First-principles data

| compound | system | functional | remark | A_iso(⁵³Cr) [MHz] | ⁵³Cr dipolar hyperfine coupling A_dip (A∥ = A_iso + 2A_dip) [MHz] |
|---|---|---|---|---|---|
| 3C-GaP | chromium on the gallium site (Cr_{Ga}), charge 0, spin 3/2, about C3v symmetry, nucleus: Cr with 4 P at 2.36 to 2.38 Å, part of the defect and with the most spin | HSE06 | transition-metal guests' couplings missed their lab check; the orbital term is left out, and may be large | 13.3 | -4.41 |